First-principles data

| Compound | Space group | Case | Functional | Remark | Result |
|---|---|---|---|---|---|
| a-In–Ga–Zn–O with cation ratio In:Ga:Zn = 1:1:4 | - | O atom (bonded to 1 In, 1 Ga and 1 Zn; to 1 In, 1 Ga and 2 Zn without the defect; 3.41 Å from the defect) at interstitial H (charge -1; as H on metal; nearest metals Zn at 1.7 Å, In at 1.9 Å, Zn at 2.5 Å, In at 2.9 Å and Zn at 3.2 Å) | r²SCAN | such values missed their lab check; a learned potential made the glass; usually not the lowest form at this charge | ¹⁷O quadrupole coupling C_Q (eQV_zz/h) 4.11 MHz; quadrupole asymmetry parameter η 0.15 |
| RuAl | Pm3̄m, cubic | oxygen trapped by the aluminum vacancy, O coordinated by 2 Al and 2 Ru, one Ru displaced from its site onto the Al sublattice, vacancy formation energy included, O from H₂O with H₂ as by-product, removed Al referenced to elemental Al | PBEsol on rescaled r2SCAN geometries | not checked against measurements | dissolution energy neglecting zero-point vibrations 4.69 eV; heat of solution with the ZPE correction calculated in r2SCAN 4.46 eV |
| beta-Ga₂O₃ | C2/m, monoclinic | As replacing O (AsO), charge 0, spin 1/2, on the O site with 3 Ga at a mean 1.91 Å, about Cs symmetry, nucleus: Ga with 5 O at 1.94 to 2.17 Å and 1 As at 2.34 Å, 2.34 Å from the atom with the most spin, mean of 2 alike | HSE | this charge is never the stable one; the isotropic part lacks core polarization | smallest-magnitude principal value of the ⁶⁹Ga hyperfine tensor 72.7 MHz; middle principal value of A(⁶⁹Ga) by magnitude 73.7 MHz; largest-magnitude principal value of the ⁶⁹Ga hyperfine tensor 95.3 MHz |
| an isolated pair of neutral Li and Mn atoms | - | lowest electronic state found, head-on collision, by centre-of-mass energy | scalar-relativistic LDA | not checked against measurements | distance of closest approach at 1 eV 1.643 angstrom; distance of closest approach at 3 eV 1.402 angstrom; distance of closest approach at 10 eV 1.063 angstrom; distance of closest approach at 30 eV 0.841 angstrom; distance of closest approach at 100 eV 0.610 angstrom; distance of closest approach at 300 eV 0.4158 angstrom |
| ordered Hf₀.₅Zr₀.₅O₂ | Cmmm, orthorhombic | C interstitial (Cᵢ) | HSE | a lower state may be missing; a further charge may be stable; this method missed its lab check | highest thermodynamically stable charge state 4 e; q_min (lowest stable charge state) -2 e |
| diamond cubic Si | - | Te on a lattice site (TeSi), charge +1, spin 1/2, about Td symmetry, nucleus: Si with 4 Si at 2.36 Å, 4.49 Å from the atom with the most spin, mean of 6 alike | HSE | probably depends on the cell's size; sensitive to the k-mesh; the isotropic part lacks core polarization | smallest-magnitude principal value of the ²⁹Si hyperfine tensor -13.7 MHz; ²⁹Si principal hyperfine coupling constant (intermediate in magnitude) -14.0 MHz; ²⁹Si A-tensor eigenvalue of greatest magnitude -14.1 MHz |
| cyclo[CCH2CH2CH(O)CHCH2CH2CH] adsorbed on Rh(211) | - | - | rev-vdW-DF2 | - | nearest-neighbour O_ads–Rh_surf distance 1.94 angstrom; nearest-neighbour C_ads–Rh_surf distance 2.05 angstrom; O-C bond length of the adsorbed species 1.42 angstrom; largest C-C bond length inside the adsorbate 1.54 angstrom |
| H-covered Ge(111) | - | reaction SnH4(g) + H* → SnH3* + H2(g) (exchange with a surface group; the two bonds swap partners) at a surface Ge atom, 1.25 nm² cell | RPBE//r2SCAN+rVV10 | not checked against measurements; other bonds change too; the product isn't quite the equation's | Eb,rev referenced to the adsorbed products 1.16 eV |
| hydroxylated monoclinic HfO2(-111), with 2.3 terminal OH and 2.3 bridging OH per nm² | - | band of the bend of OH bonded to Hf (mixed with the torsion of OH bonded to Hf; the higher in wavenumber of 2 such; one mode per cell) at the reacting site after the step Mo(CO)6 → Mo(CO)5* + CO, 1.3 nm² cell | GGA-PBEsol | not checked against measurements; the product may have lower forms; rough, from few k-points | IIR per cell (in-plane, x + y) 220 km/mol |
| gas-phase dissociative ionization e⁻ + SbMe2(iPr) → SbMe2⁺ + iPr + 2 e⁻ | - | - | r2SCAN-D4//ωB97X-D3(BJ) | not checked against measurements | thermochemical onset at 0 K 9.58 eV |
| the gas-phase dissociative electron attachment e⁻ + NiCl2(NH3) → NiCl(NH3) + Cl⁻ | - | - | CCSD(T)//ωB97X-D3(BJ) | not checked against measurements | thermochemical onset at 0 K -0.32 eV |
| Si₀.₅Ge₀.₅(100) 2×1 with a single H bonded to each dimer atom | - | etch step (*Ge)2(*SiH)GeH + H2O2(g) → (*Ge)(*SiH)GeH(OH) + *Ge(OH) (H2O2 breaking the Ge-Ge back bond), surface unit cell of 1.22 nm² | r2SCAN+rVV10 | a structure isn't fully relaxed; one random arrangement of the alloy; other bonds change too; the etchant has already bound at the start; the saddle may be that of another motion | zero-point correction to the activation barrier (from an intermediate) -0.08 eV; ZPE correction to ETS (referenced to separated reactants) -0.03 eV |
| ZrO₂ | Pca2₁, orthorhombic | C replacing Zr (CZr) | DD-RSH-CAM | - | ε(0/−2) − Ev 5.02 eV; Ec − ε(0/−2) 1.45 eV |
| LaAl4 | I4/mmm | r2SCAN structure | r2SCAN + Boltzmann transport with a constant relaxation time | this method missed its lab check on Hall coefficients for a constant mean free path | ordinary RH (B ∥ a, B → 0, 295 K) 3.06 ×10⁻¹⁰ m³/C; RH (ordinary, B → 0, B ∥ c, T = 295 K, negative if electron-like) 6.00 ×10⁻¹⁰ m³/C; directional mean of the ordinary Hall coefficient for ωcτ ≪ 1 at 295 K (RH < 0 for electrons) 4.04 ×10⁻¹⁰ m³/C |
| SiO₂ (amorphous, Si-CH₃ coverage 4.1 nm⁻²) | - | Br atom (bonded to Hf; one of 4 alike) of intact adsorbed HfBr4, surface coverage 0.69 nm⁻² | r2SCAN+rVV10 | one small patch, and a learned potential made the glass | r(Br-Hf) 2.55 angstrom; vertical offset Δz from the highest non-H atom of the pre-adsorption surface 0.1 angstrom |
| oxygen vacancy near the a-ZrO₂/a-Al₂O₃ interface | - | d = 0.9 Å from interface 1 into a-Al₂O₃, first shell 2 Al / 1 Zr, EF = EV (a-ZrO₂), μ ref. O₂ molecule | HISS | one site in one model; includes a wider rearrangement of the stack; not converged with the cell's size; a lower structure may be missing; not checked against measurements | ΔEf, charge state +2 -2.94 eV |
| sapphire (Al₂O₃) | - | Li replacing Al (LiAl), most stable geometry for each charge state | DD-r2SCAN | not checked against measurements | relaxation volume at charge -2, Fermi level at the top of the valence band 4.3 Å3; ΔV_rel (q = -2, EF = EC) -11.8 Å3; strain derivative of the defect formation energy, dE_f/dε, for biaxial tension in the (001) plane, q = -2, EF at the VBM -282 meV/%; strain derivative of the defect formation energy under uniaxial tension along [100], charge state -2, Fermi level at the VBM -99 meV/% |
| bare C54-TiSi2(001) | - | reaction RuCpEt(CO)2 → Ru(C5H5)Et(CO)* + CO* (RuCpEt(CO)2 = dicarbonyl(cyclopentadienyl)(ethyl)ruthenium), 1.57 nm² cell, gas at 10 Pa | transition-state theory on r2SCAN+rVV10 | this method missed its lab check on sticking probabilities; a higher saddle may lie on the way; includes a rearrangement of the surface; other bonds change too; the adsorbed molecule has a nearly broken bond; the product can fall back, so it assumes a further step that takes 1 s; the slab has a lower form | log10 of net reaction events per site per second at 150 °C, disregarding competing reactions 0.0; log10 of net reaction events per site per second at 250 °C, disregarding competing reactions 0.0; log10 of net reaction events per site per second at 350 °C, disregarding competing reactions -0.1; log10 of net reaction events per site per second at 450 °C, disregarding competing reactions -0.1 |
| the gas-phase reaction IrHBr2 → IrBr + HBr | - | - | CCSD(T)//PBE0-D3(BJ) | not checked against measurements; the saddle lies below the separated products; the program warned about an electronic state | HTS − H_reactants at 298 K, single step 115.2 kJ mol⁻¹ |
| gas-phase reaction HfEt4 + H2S → HfEt3(SH) + C2H6 | - | - | CCSD(T)//PBE0-D3(BJ) | not checked against measurements | reaction enthalpy change, ΔH_rxn (298 K) -154.2 kJ mol⁻¹ |
| rocksalt SrO/BaO (110) superlattice | - | alternating 1 and 1 cation layers, stress-free, space group P4mm | r2SCAN+rVV10 | not checked against measurements | ⟨Sr–X⟩ bond length 2.674 angstrom; shortest nearest-neighbour bond length at Sr sites 2.630 angstrom; ECoN(Sr) 6; largest deviation of Sr from its ideal lattice site 0.03 angstrom; ⟨Ba–X⟩ bond length 2.676 angstrom; shortest nearest-neighbour bond length at Ba sites 2.669 angstrom |
| unmodified copper (111) | - | ordered monolayer of the sulfonic acid C10H5F17O3S (R-SO3H → RSO3* + ½ H2, R = 1H,1H,2H,2H-perfluorodecyl), packing density 3.64 molecules/nm², 2 per supercell | rev-vdW-DF2 | this kind of calculation missed its lab check; such changes were mostly too negative | work function shift ΔΦ on coating 0.87 eV |
| dissociation of adsorbed BOH into adsorbed OH and B on Mo(110) | - | - | r2SCAN+rVV10//rev-vdW-DF2 | not checked against measurements | reaction energy with each species adsorbed separately -0.14 eV |
| O-vacancy defect in low-density a-InGaZnO₄ (4.75 g cm⁻³) | - | averaged across samples | HSE06 + transition-state theory with r2SCAN prefactors | a learned potential made the glass; not checked against measurements | log10(D [cm²/s]) (q = +2, T = 100 °C) -23.0; log10(D [cm²/s]) (q = +2, T = 200 °C) -18.4; log10(D [cm²/s]) (q = +2, T = 300 °C) -15.4; log10(D [cm²/s]) (q = +2, T = 400 °C) -13.3 |